Simulation summary

Ta2WVS8 (P-6m2), Br substituting for S (site 4 of 4), 1 in 24 by HSE06+D3(BJ) (remark: doubtful: the cell isn't fully relaxed) => density of electronic states g(E) within roughly 0.4 eV on either side of the Fermi level 0.241 states/eV per atom, DOS spin polarization near EF -18.44 %, total spin moment per cell 5.876 μ_B, maximum site-projected spin moment 1.079 μ_B
Y₈SiAs₄S₃ (#166) by r2SCAN+D3(BJ) => density of electronic states g(E) within roughly 0.4 eV on either side of the Fermi level 0.221 states/eV per atom
Ta4AlS8 (I-4m2) by DFT-PBEsol => density of electronic states g(E) within roughly 0.4 eV on either side of the Fermi level 0.429 states/eV per atom
WTiCN (#143), substitutional vanadium on the Ti site (site 3 of 3), substituted fraction x = 1/9 by r2SCAN+rVV10 => density of electronic states g(E) within roughly 0.4 eV on either side of the Fermi level 0.320 states/eV per atom
PdRh₂Ru (#123), substitutional Co on the Ru site (Co_Ru), substituted fraction x = 1/8 by DFT-PBEsol => density of electronic states g(E) within roughly 0.4 eV on either side of the Fermi level 1.180 states/eV per atom, DOS spin polarization near EF 0.38 %, maximum site-projected spin moment 1.117 μ_B
rock-salt HfC (#225), substitutional Ni on the Hf site (Ni_Hf), substituted fraction x = 1/16 by DFT-r2SCAN => density of electronic states g(E) within roughly 0.4 eV on either side of the Fermi level 0.170 states/eV per atom
Al₆CuAg (#225) by TM (remark: doubtful) => density of electronic states g(E) within roughly 0.4 eV on either side of the Fermi level 0.394 states/eV per atom
CaCu6Si2 (P4/mmm), neutral Cu-on-Si antisite, 36-atom cell by DFT-r2SCAN => density of electronic states g(E) within roughly 0.4 eV on either side of the Fermi level 0.329 states/eV per atom